Calculated properties

Calculations on interstitial O in monoclinic ZrO2 (P21/c) (charge +1, spin 1/2, about C1 symmetry, nucleus: Zr with 7 O at 2.07 to 2.27 Å, 3.25 Å from the atom with the most spin) with DD-PBE0 on HSE06 geometries (remark: this charge is never the stable one; the isotropic part is numerically unsure by about 3 MHz; the isotropic part lacks core polarization) yield an isotropic ⁹¹Zr HFCC of 2.84 MHz.